First-principles data

yttrium gallium tin oxide (Y4GaSnO) (space group Cmcm)
functional: DFT-r2SCAN
electrons per atom (filled shells, Sn 5s): 1.3
band centre from the Fermi level (filled shells, Sn 5s): -7.73 eV
electrons per atom (filled shells, Sn 5p): 3.3
band centre from the Fermi level (filled shells, Sn 5p): -2.27 eV
electrons per atom (filled shells, O 2p): 4.9
band centre from the Fermi level (filled shells, O 2p): -6.20 eV